TiSiO4 [I-4], -1% isotropic strain within the (001) plane
functional: DFT-PBEsol
strain perpendicular to the (001) plane: 1.489 %

YLuV2Se8 [I-4], +0.75% isotropic strain within the (001) plane
functional: DFT-r2SCAN
strain perpendicular to the (001) plane: -0.879 %